First-principles data

At the rev-vdW-DF2 level, WO2 (tungsten dioxide) in No. 160 shows a relative energy E_rel (reference: P63/mmc structure) of -0.83 meV atom⁻¹.

According to LDA (VWN), cubic Heusler Mn3Ge in Fm-3m (remark: doubtful: it includes the strain energy of another functional's geometry) has a relative energy E_rel (reference: P63/mmc structure) of -76.15 meV atom⁻¹.

At the PET-OMat-S (machine-learned potential) level, C (carbon) in No. 227 (remark: doubtful: it includes the strain energy of another functional's geometry) shows a relative energy E_rel (reference: P63/mmc structure) of 94.81 meV atom⁻¹.

According to GFN1-xTB (tight binding), BC8 tin has a relative energy E_rel (reference: P63/mmc structure) of 40.17 meV atom⁻¹.

At the DFT (LDA) level, CrSb (chromium antimonide) in No. 63 (remark: doubtful: it includes the strain energy of another functional's geometry) shows a relative energy E_rel (reference: P63/mmc structure) of -0.02 meV atom⁻¹.

At the PET-MAD-S 1.6+D3(BJ) (machine-learned potential) level, CuBr-IV in P4/nmm shows a relative energy E_rel (reference: P63/mmc structure) of -48.06 meV atom⁻¹.

According to DFT (LDA), CuBa in No. 221 (remark: doubtful: it includes the strain energy of another functional's geometry) has a relative energy E_rel (reference: P63/mmc structure) of 163.8 meV atom⁻¹.

At the PBE+D3(BJ) level, wurtzite germanium carbide (wurtzite-type initial configuration) shows a relative energy E_rel (reference: P63/mmc structure) of -507.5 meV atom⁻¹.

According to DFT-PBEsol, cubic BaZrO3 in Pm-3m (started as P4mm) has a relative energy E_rel (reference: P63/mmc structure) of -65.00 meV atom⁻¹.

According to PET-MAD-S 1.6 (machine-learned potential), BN (boron nitride) in No. 42 (remark: doubtful: it includes the strain energy of another functional's geometry) has a relative energy E_rel (reference: P63/mmc structure) of -7.13 meV atom⁻¹.

According to DFT-PBEsol, Ge in P43212 has a relative energy E_rel (reference: P63/mmc structure) of 105.2 meV atom⁻¹.

At the DFT-r2SCAN level, InSe (indium monoselenide) in No. 194 (wurtzite-type initial configuration) (remark: doubtful: it includes the strain energy of another functional's geometry) shows a relative energy E_rel (reference: P63/mmc structure) of 230.6 meV atom⁻¹.

At the DFT (LDA) level, zincblende aluminum nitride (remark: doubtful: it includes the strain energy of another functional's geometry) shows a relative energy E_rel (reference: P63/mmc structure) of -68.01 meV atom⁻¹.

At the DFT-r2SCAN level, tetragonal SrTiO3 in I4/mcm shows a relative energy E_rel (reference: P63/mmc structure) of -46.70 meV atom⁻¹.

According to PBE+D3, HgBiO2 in P21/m (remark: doubtful: it includes the strain energy of another functional's geometry) has a relative energy E_rel (reference: P63/mmc structure) of -126.5 meV atom⁻¹.

According to MACE-MPA-0 (machine-learned potential), CuS (copper(II) sulfide) in No. 225 (remark: doubtful: it includes the strain energy of another functional's geometry) has a relative energy E_rel (reference: P63/mmc structure) of 156.0 meV atom⁻¹.

According to DFT-r2SCAN, Na2O in Fm-3m has a relative energy E_rel (reference: P63/mmc structure) of -148.9 meV atom⁻¹.

At the AM05 level, FeAs (iron arsenide) in No. 194 (wurtzite-type initial configuration) (remark: not the ground state; doubtful: it includes the strain energy of another functional's geometry) shows a relative energy E_rel (reference: P63/mmc structure) of 491.4 meV atom⁻¹.

According to rigid-ion Morse (force field), SrO in P63/mmc (started as wurtzite) has a relative energy E_rel (reference: P63/mmc structure) of 63.13 meV atom⁻¹.

At the DFT (LDA) level, h-BN-type magnesium oxide (wurtzite-type initial configuration) shows a relative energy E_rel (reference: P63/mmc structure) of 0.00 meV atom⁻¹.

According to GFN1-xTB (tight binding), BP (boron phosphide) in No. 42 has a relative energy E_rel (reference: P63/mmc structure) of 2.74 meV atom⁻¹.

According to DFT-r2SCAN, delta1-molybdenum mononitride (remark: doubtful: it includes the strain energy of another functional's geometry) has a relative energy E_rel (reference: P63/mmc structure) of 92.21 meV atom⁻¹.

According to WC, B3 hafnium nitride (remark: doubtful: it includes the strain energy of another functional's geometry) has a relative energy E_rel (reference: P63/mmc structure) of 297.7 meV atom⁻¹.

At the SCAN level, TiAs in F-43m (remark: doubtful: it includes the strain energy of another functional's geometry) shows a relative energy E_rel (reference: P63/mmc structure) of 638.8 meV atom⁻¹.

At the DFT-r2SCAN level, GaTi3 in No. 225 (remark: doubtful: it includes the strain energy of another functional's geometry) shows a relative energy E_rel (reference: P63/mmc structure) of 91.44 meV atom⁻¹.

At the DFT-PBE level, fluorite-type silica shows a relative energy E_rel (reference: P63/mmc structure) of 1261 meV atom⁻¹.

At the DFT-PBEsol level, PtSb in No. 194 (wurtzite-type initial configuration) shows a relative energy E_rel (reference: P63/mmc structure) of 273.7 meV atom⁻¹.